We ran DFT (PBEsol) on PdRu₆Sn₄ (P3m1, #156) and found that its V/N is 17 A^3/atom.
When Pt₂In₃ (P-3m1, #164) (uniaxial [0001] strain of -4.5%) is calculated with PET-OMAD-S (machine-learned potential), the energy difference ΔE with respect to the unstrained lattice is 24.40 meV atom⁻¹ and the tension-positive uniaxial stress is -9.726 GPa.
We ran MACE-MPA-0 (machine-learned potential) on BaMn2PBi (I4mm) (remark: not the ground state) and found that its bulk modulus K is 53 GPa.
When Al₂Ga₃P₄As (R3m, #160) is calculated with r2SCAN meta-GGA, the V/N is 21 A^3/atom.
We ran PET-OMat-S (machine-learned potential) on Au₄Ni₃ (Cm, #8) and found that its bulk modulus K is 155 GPa.
We ran DFT (PBEsol) on CrAu₂Ni (I-4m2, #119) (uniaxial [110] strain of -1.2%) and found that its density of states within about 0.4 eV of the Fermi energy is 0.886 states/eV per atom, its highest spin moment of any atom is 3.138 μB, its energy difference ΔE with respect to the unstrained lattice is 1.520 meV atom⁻¹ and its tension-positive uniaxial stress is -2.768 GPa.
We ran MACE-MPA-0 (machine-learned potential) on Cs₅AuO₂S (P4/mmm, #123) (remark: without LO-TO splitting) and found that its ω_max(Γ) is 522 cm⁻¹.
We ran HSE06+D3(BJ) on HfZr₃S₃Se₅ (Cm, #8) (P = 2 GPa) and found that its computed electronic band gap is 0.9 eV.
We ran WC on In2Se (Fmm2) (at 6 GPa) and found that its density of states within about 0.2 eV of the Fermi energy is 0.294 states/eV per atom and its mean carrier speed at the Fermi energy is 10.87 10⁵ m/s.
When NaBa₃Ta₂O₉ (P-3m1, #164) is calculated with MACE-MPA-0 (machine-learned potential) (remark: without LO-TO splitting), the ω_max(Γ) is 777 cm⁻¹.
When WV₃C₂N₂ (P-6m2, #187) is calculated with DFT-LDA, the magnetic moment is 0.0 μB/atom.
When YPt₂Ge₂ (P4/nmm, #129) (P = 12 GPa) is calculated with HSE06 hybrid DFT, the computed electronic band gap is 0.0 eV.